With PBEsol on r2SCAN geometries, we obtain for an extra Ru atom in organosilicate glass (SiCOH) with one methyl group to each Si (charge +1, Fermi level at mid-gap, mean over cells' lowest sites) (remark: not checked against measurements; the glass is a bond-switching model; this method may prefer other sites) an E_sol (ref. bulk Ru) of 5.67 eV and a dissolution energy with respect to a free Ru atom of -2.10 eV. Calculations on Rh(111) with Pb in a quarter of its top layer with PBEsol (remark: the added element's arrangement is assumed) yield an E_vac − E_F of 4.4 eV. With HSE06 on r2SCAN geometries, we obtain for a Zn atom (neighbours O at 1.86, 1.97, 2.01 and 2.06 Å; H at 1.85 Å; nearest metal Zn at 2.81 Å; 1.85 Å from the defect) at interstitial H (charge 0; as H on metal; nearest metals Zn at 1.9 Å, In at 2.7 Å, Ga at 2.9 Å, Ga at 3.2 Å and In at 3.2 Å) in amorphous InGaZnO4 (remark: a learned potential made the glass; the structure isn't a minimum in HSE06; this form is never the stable one in HSE06) a s-like net spin within the atom's PAW radius of -0.012 electrons, an on-site p spin magnetisation within the PAW radius of 0.003 electrons and a d-orbital spin population in the atom's PAW sphere of 0.054 electrons. With r2SCAN, we obtain for an interstitial Fe atom in α-quartz SiO2 (total spin moment of 3 μB in the +1 charge state and 4 μB in the 0 charge state, with a metastable structure in the +1 charge state) (remark: the spin is unsure) a ΔQ (+1/0) of 13.08 amu^½ Å and a largest shift in atomic position between the relaxed +1 and 0 charge states of 1.23 Å. Calculations on a C–Mg defect pair (C_O–Mg_Ga) in beta-Ga2O3 (C2/m) (charge +2, at a 6-fold site of Ga and a 3-fold site of O, C1 symmetry, local vibrational mode: the highest of 2, mainly a stretch of O-C) with r2SCAN yield a fraction of the mode's kinetic energy localized on the defect's C atom of 0.66, a fractional contribution to the kinetic energy of the mode from one oxygen atom located 1.38 Å from the defect carbon of 0.27 and a fractional contribution to the kinetic energy of the mode from one oxygen atom located 1.41 Å from the defect carbon of 0.05. With ωB97M-V//ωB97X-D3(BJ), we obtain for gaseous MgH(tBu) (name: (tert-butyl)hydridomagnesium) a C 2p character of the orbital vacated on vertical ionization of 59 %, a H 1s character of the orbital vacated on vertical ionization of 30 %, a proportion of the orbital losing an electron on vertical ionization that is not described by the free atoms' occupied shells of 4 % and an rms radius of the orbital vacated by ionization without geometry relaxation of 1.9 Å. With r2SCAN, we obtain for sphalerite-structure GaN:(Zn,Si) with 8.33 at.% Zn and 8.33 at.% Si relative to all cations (fully relaxed Ga40Zn4Si4N48 supercell, one special quasi-random structure) (remark: not checked against measurements) an energy referenced to the wurtzite polymorph of -13.5 meV per formula unit. Calculations on the ligand transfer F* + BCl3 → Cl* + BFCl2, which hands Cl to a top Zr atom (originally bonded to 5 F and 3 O) on ZrO2(-111) (monoclinic, fluorinated surface, 18.0 F/nm²) (simulation cell with a 1.33 nm² cross-section parallel to the surface) with ωB97M-V//r2SCAN+rVV10 (remark: r2SCAN+rVV10 missed its lab check on barriers; a higher saddle may lie on the way; the starting site has a lower form; the surface is metastable, as it has a lower form) yield an E_a from the adsorbed state of 0.40 eV, a transition-state energy relative to the separated reactants of -0.09 eV and a reverse barrier from an intermediate of 0.17 eV. Calculations on Ta lattice sites left vacant at random in TaC (Fm-3m) (24% of Ta sites, equivalent to 12.0 per 100 total lattice sites, no thermal vibrations, isotropic average) with LDA + Kubo-Greenwood on PBEsol geometries (remark: not checked against measurements; some light atoms bonded to each other) yield a residual electrical resistivity of 183 uOhm cm and a specific residual resistivity of the defects ρ_0/c of 15 μΩ cm per % of sites. With DD-RSH-CAM, we obtain for W at the B position in zinc-blende BP (F-43m) (remark: spin-orbit coupling matters here, and is left out; less sure for a partly filled d or f shell) an E(1+/0) - E_VBM of 0.84 eV, a donor ionization energy (1+/0) of 1.11 eV, an acceptor ionization energy (0/1−) of 1.46 eV and an E_CBM - E(0/1−) of 0.49 eV. With rev-vdW-DF2, we obtain for WOF4* + SiH3* → WOF3* + SiH3F* on W(110) a W-F bond length in the transition state (breaking bond) of 2.45 Å, a F-Si bond length in the transition state (forming bond) of 2.06 Å, a magnitude of the imaginary frequency at the transition state in the rigid-slab approximation of 221 cm^-1, a Q_ads^TS (Bader, net) of -1.87 e and a zero-point energy contribution to the forward activation barrier of -0.01 eV. Calculations on HBr* + * → Br* + H* on Si-terminated tetragonal MoSi2(112), with * a surface site with RPBE//rev-vdW-DF2 (remark: not checked against measurements) yield an energy of reaction with all species adsorbed separately of -1.80 eV. With PBEsol ΔSCF on r2SCAN geometries, we obtain for a Zn–Zn defect pair (Zn_Si–Zn_Si) in diamond cubic Si (Fd-3m) (charge -2, atom: Si with 1 Zn at 2.33 Å and 3 Si at 2.33 to 2.36 Å, 2.3 Å from the defect) (remark: such values missed their lab check; one k-point can split like atoms by about 0.3 eV; the frozen core may make Si's shifts 10 to 20% too large) a Si 2p BE shift vs. pristine crystal of -1.05 eV. With HSE06 on r2SCAN+rVV10 geometries, we obtain for Ce-doped antipolar orthorhombic Pbca Hf0.25Zr0.75O2 with 3.12% of the cation sites occupied by Ce (fully relaxed Zr24Hf7CeO64 supercell, one special quasi-random structure) (remark: not checked against measurements) a highest occupied level relative to that of the polar Pca2_1 phase, aligned at the anions of -0.12 eV and an anion-aligned conduction band edge, with the polar Pca21 phase's conduction band edge as zero of -0.01 eV. With RPBE//rev-vdW-DF2, we obtain for CH adsorbed on Si-terminated MnP-type RhSi(011) (axes b < a < c) (remark: the same calculation in rev-vdW-DF2 missed its lab check) a formation energy referenced to gas-phase CH4 and H2 of 2.29 eV. With RPBE on rescaled rev-vdW-DF2 geometries, we obtain for Ru in place of one Ni atom 0.5 Å below the Ni/Si-terminated NiSi(111) surface (axes b < a < c) (remark: the same calculation in rev-vdW-DF2 missed its lab check on pure metals) a formation energy of substitutional Ru on the Ni site, referenced to solid Ru and ferromagnetic solid Ni of 0.26 eV and a seg. energy (ref. like site at depth 4.0 Å, negative favors this site) of 0.26 eV. Calculations on CH3C adsorbed on Si-terminated ZrSi2(021) (axes c < a < b) with optB88-vdW//rev-vdW-DF2 (remark: the same calculation in rev-vdW-DF2 missed its lab check) yield a formation energy referenced to gas-phase CH4 and H2 of 1.47 eV. Calculations on an isolated pair of neutral Cu and Tc atoms (lowest electronic state found, relative to the separate atoms) with scalar-relativistic Hartree-Fock (remark: not checked against measurements) yield a pair interaction energy at an interatomic distance of 0.7 Å of 563.3 eV, a pair interaction energy at an interatomic distance of 0.8 Å of 324.1 eV, a pair interaction energy at an interatomic distance of 0.9 Å of 196.0 eV, a pair interaction energy at an interatomic distance of 1 Å of 122.5 eV, a pair interaction energy at an interatomic distance of 1.1 Å of 78.42 eV and a pair interaction energy at an interatomic distance of 1.2 Å of 51.41 eV. Calculations on the gas-phase dissociation HfCp2Cl → HfCp2 + Cl with r2SCAN-D4//ωB97X-D3(BJ) (remark: not checked against measurements; a ground state's spin is unsure) yield a BDE(0 K) of 5.42 eV. With r2SCAN+rVV10, we obtain for the reaction HfCl4 → HfCl3* + Cl* at a full inhibitor layer of pentanenitrile (bound by BuCN → C5H8N* + ½ H2; 2.5 per nm²), less one molecule per cell, on Ru(0001) (clean surface) (cell footprint 1.57 nm²) (remark: not checked against measurements; other bonds change too) a transition-state energy relative to the separated reactants of -3.45 eV, an activation barrier relative to the adsorbed state of 0.15 eV, a ΔE‡ shift of the TS level by the inhibitor (inhibited − uninhibited, best site on each) of -0.63 eV and an energy change of reaction from isolated reactants to adsorbed products of -3.49 eV. Calculations on an In atom (bonded to 5 O; 2.61 Å from the defect) at interstitial H (charge -1; as a hydroxyl; nearest metals Zn at 2.5 Å, Zn at 2.6 Å, In at 2.6 Å, In at 2.8 Å and Ga at 2.8 Å) in amorphous In-Ga-Zn oxide (In:Ga:Zn = 2:1:1) with LAK on r2SCAN geometries (remark: such values missed their lab check, which had only other elements; a learned potential made the glass; metals trap two of the electrons, and in HSE06 such forms are almost never as stable as charge +1; includes a lasting rearrangement of the glass) yield a ¹¹⁵In quadrupolar coupling constant C_Q of -146 MHz. Calculations on CCCC(ads) on Ir(211) with rev-vdW-DF2 yield a net atoms-in-molecules (AIM) charge of the adsorbate of -1.06 e, a work function shift on adsorption at 1 adsorbate per 1.09 nm² of 0.03 eV and a highest harmonic vibrational frequency of the adsorbate of 1078 cm^-1. With ωB97M-V/SMD//B3LYP-D4, we obtain for the aqueous cleavage of the Si-O bond of Si(OSiH3)3-OH (a cluster model of SiO2) by H2F3⁻ (3 further explicit waters, etchant at 1 mol/L, associative path) (remark: this method missed its lab check; the change with temperature is unreliable) a Gibbs free energy barrier at 80 °C (largest rise from the reactants or any preceding minimum) of 59.0 kJ/mol and a log10(k_Eyring/s⁻¹) per bond at 80 °C with 1 mol/L etchant of 4.1. Calculations on the exit-channel complex of the gas-phase NbBr5 + Al(CH3)3 → Nb(CH3)Br4 + Al(CH3)2Br ligand exchange (multiplicity = 1) with r2SCAN-D4//ωB97X-D3(BJ) (remark: not checked against measurements) yield a relative enthalpy at 298 K (vs. separated reactants) of -103.5 kJ/mol.